Calculated properties

Within r2SCAN+rVV10, a P6_3/mmc NiSb(10-10)/F-43m ScAuSn(110) junction is found to have a d_min (film–substrate) of 2.72 Å and an interfacial dipole of 0.46 eV.

Within r2SCAN+rVV10, a Pnma SrRuO3(101)/Fd-3m La2Sn2O7(100) junction is found to have a d_min (film–substrate) of 1.95 Å and an interfacial dipole of -1.37 eV.

a Fm-3m LaSe(100)/Pnma Ca2Sn(100) junction was studied in r2SCAN+rVV10, where its d_min (film–substrate) equals 2.79 Å and its interfacial dipole equals 0.03 eV.

Fm-3m LuS(100) on Pnna GeAsSe(001) was studied in r2SCAN+rVV10, where its d_min (film–substrate) equals 2.87 Å and its interfacial dipole equals -1.68 eV.

Within r2SCAN+rVV10, a P4/mbm Hf3Ge2(100)/Pnna GeAsSe(001) junction is found to have a d_min (film–substrate) of 2.57 Å and an interfacial dipole of -1.40 eV.

Cmcm Pd3S(001) on I-42d CuBS2(110) was studied in r2SCAN+rVV10, where its d_min (film–substrate) equals 2.15 Å and its interfacial dipole equals 0.13 eV.

a Fd-3m Pd13Te3(110)/R-3m KPrS2(10-14) junction was studied in r2SCAN+rVV10, where its d_min (film–substrate) equals 2.39 Å and its interfacial dipole equals 1.62 eV.

Within r2SCAN+rVV10, a Pnma Co2Si(101)/P2_1/c La2Si2O7(001) junction is found to have a d_min (film–substrate) of 1.87 Å and an interfacial dipole of 0.99 eV.